Computed values

formula & symmetry & system & method & result \\
\hline
MnPd$_2$Au & Fm-3m & - & PBEsol+DMFT & maximum long-time d-shell magnetic moment in the paramagnetic phase 4.168 Bohr magnetons; maximum short-time (τ = 0) d-shell moment 4.237 Bohr magnetons \\
Mn$_3$Cu$_5$ & P2/m & on the lattice of Mn3Pd5 & PBEsol+DMFT & maximum long-time d-shell magnetic moment in the paramagnetic phase 3.746 Bohr magnetons; maximum short-time (τ = 0) d-shell moment 3.842 Bohr magnetons \\
MoPtSe$_3$Te & Cm & - & PBEsol+DMFT & maximum long-time d-shell magnetic moment in the paramagnetic phase 0.359 Bohr magnetons; maximum short-time (τ = 0) d-shell moment 1.836 Bohr magnetons; mass enhancement m*/m 1.166 \\
MnFeZn$_4$ & Immm & +1.12% shear strain between [100] and [001] & PBEsol+DMFT & maximum long-time d-shell magnetic moment in the paramagnetic phase 3.077 Bohr magnetons; maximum short-time (τ = 0) d-shell moment 3.284 Bohr magnetons \\
HfNbSe$_2$Te$_2$ & C2/m & -0.5% biaxial strain in the (100) plane & PBEsol+DMFT & maximum long-time d-shell magnetic moment in the paramagnetic phase 0.275 Bohr magnetons; maximum short-time (τ = 0) d-shell moment 1.756 Bohr magnetons; mass enhancement m*/m 1.135 \\
FeAuBi$_4$ & P2/m & on the lattice of FeAuSb4 & PBEsol+DMFT & maximum long-time d-shell magnetic moment in the paramagnetic phase 0.334 Bohr magnetons; maximum short-time (τ = 0) d-shell moment 1.650 Bohr magnetons; mass enhancement m*/m 1.287 \\
Ni$_5$PdGe$_3$ & Amm2 & - & PBEsol+DMFT & maximum long-time d-shell magnetic moment in the paramagnetic phase 0.044 Bohr magnetons; maximum short-time (τ = 0) d-shell moment 0.978 Bohr magnetons; mass enhancement m*/m 1.249 \\
Mn$_3$Fe$_3$Pt$_2$Ni$_2$ & P4mm & - & PBEsol+DMFT & maximum long-time d-shell magnetic moment in the paramagnetic phase 3.653 Bohr magnetons; maximum short-time (τ = 0) d-shell moment 3.793 Bohr magnetons \\
Mn$_3$Pt$_2$Pd$_5$ & P4/mmm & - & PBEsol+DMFT & maximum long-time d-shell magnetic moment in the paramagnetic phase 3.913 Bohr magnetons; maximum short-time (τ = 0) d-shell moment 4.008 Bohr magnetons \\
Ni7Au2 & P-62m & - & PBEsol+DMFT & maximum long-time d-shell magnetic moment in the paramagnetic phase 0.400 Bohr magnetons; maximum short-time (τ = 0) d-shell moment 1.040 Bohr magnetons; mass enhancement m*/m 2.592 \\
MgCu$_2$WN$_4$ & I-42m & +3% uniaxial strain along [100] & PBEsol+DMFT & maximum long-time d-shell magnetic moment in the paramagnetic phase 0.025 Bohr magnetons; maximum short-time (τ = 0) d-shell moment 0.486 Bohr magnetons; mass enhancement m*/m 1.014 \\
TiAlB$_4$ & P6/mmm & - & PBEsol+DMFT & maximum long-time d-shell magnetic moment in the paramagnetic phase 0.045 Bohr magnetons; maximum short-time (τ = 0) d-shell moment 1.556 Bohr magnetons; mass enhancement m*/m 1.064 \\
ordered Na$_{0.5}$Li$_{0.5}$BaNb$_2$O$_6$ & I4/mmm & at 6 GPa & PBEsol+DMFT & maximum long-time d-shell magnetic moment in the paramagnetic phase 0.092 Bohr magnetons; maximum short-time (τ = 0) d-shell moment 1.419 Bohr magnetons; mass enhancement m*/m 1.143 \\
Nb$_2$Pd & Fmmm & - & PBEsol+DMFT & maximum long-time d-shell magnetic moment in the paramagnetic phase 0.028 Bohr magnetons; maximum short-time (τ = 0) d-shell moment 1.744 Bohr magnetons; mass enhancement m*/m 1.109 \\
Mn3N & P6322 & +1.6% biaxial strain in the (10-10) plane & PBEsol+DMFT & maximum long-time d-shell magnetic moment in the paramagnetic phase 3.261 Bohr magnetons; maximum short-time (τ = 0) d-shell moment 3.506 Bohr magnetons \\
Ru$_2$IrCo$_3$Ni$_2$ & Pmmm & -1.5% biaxial strain in the (001) plane & PBEsol+DMFT & maximum long-time d-shell magnetic moment in the paramagnetic phase 0.794 Bohr magnetons; maximum short-time (τ = 0) d-shell moment 1.627 Bohr magnetons; mass enhancement m*/m 1.816 \\
SrMnPb & P4/nmm & on the lattice of SrMnGe & PBEsol+DMFT & maximum long-time d-shell magnetic moment in the paramagnetic phase 3.188 Bohr magnetons; maximum short-time (τ = 0) d-shell moment 3.407 Bohr magnetons \\
LaFeSi & P4/nmm & -1.5% biaxial strain in the (100) plane & PBEsol+DMFT & maximum long-time d-shell magnetic moment in the paramagnetic phase 0.283 Bohr magnetons; maximum short-time (τ = 0) d-shell moment 1.719 Bohr magnetons; mass enhancement m*/m 1.240 \\
Hf$_3$Pd$_2$Ni$_2$P$_4$ & Pm & - & PBEsol+DMFT & maximum long-time d-shell magnetic moment in the paramagnetic phase 0.015 Bohr magnetons; maximum short-time (τ = 0) d-shell moment 0.995 Bohr magnetons; mass enhancement m*/m 1.074 \\
rhombohedral LaCuO$_3$ & - & +2% uniaxial strain along [11-20], other dimensions held & PBEsol+DMFT & maximum long-time d-shell magnetic moment in the paramagnetic phase 0.112 Bohr magnetons; maximum short-time (τ = 0) d-shell moment 0.939 Bohr magnetons; mass enhancement m*/m 1.327 \\
MoSn$_2$S$_6$ & P-31m & - & PBEsol+DMFT & maximum long-time d-shell magnetic moment in the paramagnetic phase 0.390 Bohr magnetons; maximum short-time (τ = 0) d-shell moment 1.872 Bohr magnetons; mass enhancement m*/m 1.234 \\
YRh2Al2 & I4/mmm & - & PBEsol+DMFT & maximum long-time d-shell magnetic moment in the paramagnetic phase 0.044 Bohr magnetons; maximum short-time (τ = 0) d-shell moment 1.123 Bohr magnetons; mass enhancement m*/m 1.040 \\
Mg3ZnV2O8 & R-3m & +2.4% uniaxial strain along [0001] & PBEsol+DMFT & maximum long-time d-shell magnetic moment in the paramagnetic phase 0.998 Bohr magnetons; maximum short-time (τ = 0) d-shell moment 1.542 Bohr magnetons \\
V$_2$MoS$_2$Se$_4$ & P3m1 & - & PBEsol+DMFT & maximum long-time d-shell magnetic moment in the paramagnetic phase 0.567 Bohr magnetons; maximum short-time (τ = 0) d-shell moment 1.866 Bohr magnetons; mass enhancement m*/m 1.577 \\